Crystal; Space group; Case; Functional; Remark; Result; experiment
monoclinic lithium tellurite; C2/c; under biaxial strain of -2.4% in the (001) plane; HSE06@PBE; -; calculated band gap 4.54 eV; -
tetragonal Y2BiO2; I4/mmm; under biaxial strain of -0.75% in the (001) plane; PBE; -; "energy relative to the unstrained cell 1.424 meV/atom; mean in-plane stress, positive in tension -1.389 GPa"; -
orthorhombic CdSnZn2O4; Imm2; at p = 2.5 GPa; MACE-MPA-0+D3(BJ) (machine-learned potential); -; volume 14.3 Å³ per atom; -
rhombohedral ordered Sc0.5In0.25Al0.25N; R-3m; +2% [0001] uniaxial strain, lateral dimensions fixed; PBEsol; -; "lowest optical phonon at the zone centre (negative if imaginary) 110.3 cm⁻¹; mean electronic relative permittivity 8.623; long-wavelength refractive index (mean over directions) 2.937"; -
trigonal Y2ZnSe4; P3m1; at p = 1.5 GPa; optB88-vdW; -; calculated smallest direct gap 0.414 eV; -
rhombohedral ordered AlP0.5Sb0.5; R3m; -; PBEsol; -; "shear modulus (Hill average) 35.34 GPa; Young's modulus (Hill average) 89.90 GPa; elastic constant C11 117.8 GPa; elastic constant C12 40.66 GPa; elastic constant C13 35.61 GPa"; -
rhombohedral Rb4CaNi3F12; R-3m; -; PBE+U; -; formation energy -2.93 eV per atom; -
zinc-blende ZnS; -; under biaxial strain of +1.5% in the (001) plane; Stillinger-Weber (force field); -; "energy relative to the unstrained cell 2.254 meV/atom; mean in-plane stress, positive in tension 1.217 GPa"; -
cubic AuZn; Pm-3m; same cell size and shape as MnZn; SCAN; -; density of states within about 0.4 eV of the Fermi level 0.207 states/eV per atom; -
TiSn2SiO8; P3m1; at 1 GPa; PBEsol; -; volume 24.1 Å³ per atom; -
Ca3CdF8; Pm-3m; -; PBE; without LO-TO splitting; highest zone-center phonon frequency 380 cm⁻¹; -
SrNbO2Te; P4/mmm; -; MACE-MPA-0 (machine-learned potential); -; lowest optical phonon at the zone centre (negative if imaginary) -297.5 cm⁻¹; -
monoclinic ordered H2Mg0.5Cd0.5O2; C2/m; -; SevenNet-l3i5+D3(BJ) (machine-learned potential); -; volume 9.0 Å³ per atom; -
rhombohedral Hf2Nb3C2N3; R3m; at p = 6 GPa; PBEsol; -; volume 10.9 Å³ per atom; -
PbSiGe2; Pmm2; +0.8% uniaxial strain along [100]; PBE+SOC; -; calculated band gap 0.00 eV; -
trigonal Sr2VSnS6; P-3m1; at p = 3 GPa; PBEsol; -; calculated band gap 0.00 eV; -
cubic ordered Sn0.75Si0.25C; P-43m; -; optB86b-vdW; -; formation energy 0.53 eV per atom; -
monoclinic ordered AlSe0.25S0.75; Pm; -; HSE06@PBE; -; calculated band gap 2.50 eV; -
tetragonal yttrium(III) oxide; P-421c; under biaxial strain of +1.6% in the (110) plane; r2SCAN; -; "lattice constant a 7.786 Å; lattice constant c 6.000 Å; density 4.125 g/cm³; mean distance to the nearest neighbour 2.172 Å; shortest distance from Y to its first shell of neighbours 2.155 Å; longest distance from Y to its first shell of neighbours 2.352 Å"; unstrained Y2O3 (Ia-3): density 5.01 g/cm³ (theoretical density)
monoclinic Y2GeSiO7; Cm; -; SevenNet-l3i5 (machine-learned potential); -; formation energy -2.91 eV per atom; -
trigonal ordered Sc0.5Al0.5N; P3m1; at p = 5 GPa; r2SCAN; -; volume 12.0 Å³ per atom; -
monoclinic ordered Ta0.5Nb0.5P; C2; -; PBE0; -; calculated band gap 0.00 eV; -
orthorhombic KYCrO3; Imm2; -; PBEsol; not the ground state; volume 13.2 Å³ per atom; -
trigonal ordered CuIn0.5Ga0.5O2; P-3m1; +1.5% [0001] uniaxial strain, lateral dimensions fixed; MACE-MPA-0+D3(BJ) (machine-learned potential); without LO-TO splitting; highest zone-center phonon frequency 646 cm⁻¹; -